Calculated properties

1. AlAgSe₂ (P3m1, trigonal), +1.5% uniaxial strain parallel to [11̄00]: PBE0 lowest optical-branch frequency at the BZ center (negative for an imaginary mode) 35.62 cm^-1
2. Sn6SiO8 (F-43m), at 10 GPa: HISS lowest optical-branch frequency at the BZ center (negative for an imaginary mode) -112.4 cm^-1
3. Zr₂Pt₂GeSn (R3m, rhombohedral): r²SCAN lowest optical-branch frequency at the BZ center (negative for an imaginary mode) 81.72 cm^-1, orientationally averaged electronic relative permittivity εr,∞ 15.85, orientationally averaged refractive index in the long-wavelength limit 3.981
4. IrRuTiMg (F4̄3m, cubic), (111)-plane biaxial strain: +2%: r²SCAN lowest optical-branch frequency at the BZ center (negative for an imaginary mode) 152.8 cm^-1